[PBEsol+U] Sc₃ZnC in P6₃/m: calculated bandgap = 0.00 eV
[HSE06] ordered Sn₀.₁Ge₀.₃Si₀.₆ in R3m, biaxially strained by +1.2% in the (0001) plane: calculated bandgap = 0.74 eV